First-principles data

| Compound | Symmetry | System | experiment | Method | Result |
|---|---|---|---|---|---|
| tetragonal BaTaNO2 | P4/mmm | - | BaTaNO2 (Pm-3m): optical gap 1.9 eV (powder, optical absorption edge) | PBEsol | calculated bandgap energy 0.22 eV |
| cubic Pb6SiO8 | F-43m | - | - | SG4 | electron effective mass 0.46 m_0 |
| cubic Cs3BiBr6 (cesium hexabromobismuthate(III)) | Fm-3m | - | - | PBEsol | formation energy -1.49 eV/atom |
| monoclinic Cu2HgGeSe3Te | Cm | - | - | PBEsol | density of states within about 0.2 eV of the Fermi energy 0.065 states/eV per atom |
| Sn2SeTe | - | two-dimensional structure, using the Ge2SeTe cell parameters | - | LDA | workfunction 3.56 eV |
| tetragonal Ag4TeO5 | I4/m | - | - | HSE06 | calculated direct gap Eg,dir 1.020 eV |
| monoclinic ZnWO4 (zinc tungstate) | P2/c | +2% biaxial strain parallel to (010) | - | HSE06 | calculated bandgap energy 4.50 eV |
| tetragonal Cd2Hg2ZnTe5 | I-4m2 | - | - | AM05 | atomic volume 33.8 Å³ per atom |
| tetragonal RaCr2Bi2 | I4/mmm | - | - | EV93 | magnetic moment per atom 0.00 Bohr magnetons per atom |
| Nd2InGa | P4/mmm | - | - | PBEsol | atomic volume 25.6 Å³ per atom |
| cubic Mg6TiO8 | Fm-3m | uniaxially strained by +1% along [001] | - | r2SCAN | atomic volume 10.0 Å³ per atom |
| tetragonal IrPt8 | I4/mmm | - | - | SevenNet-0 (machine-learned potential) | bulk elastic modulus 247 GPa |